Calculated properties

- triclinic Hg<sub>3</sub>ReO<sub>6</sub> (space group P-1): r2SCAN+rVV10 calculated band gap 1.82 eV
- Cs2Ag2ZrTe4 (space group C222): HSE06 hybrid DFT calculated band gap 1.98 eV
- orthorhombic Li<sub>2</sub>TeO<sub>4</sub> (space group Imma): DFT (PBE) calculated band gap 1.74 eV
- monoclinic Sr<sub>2</sub>YMoO<sub>6</sub> (space group C2/m): r2SCAN+U calculated band gap 1.13 eV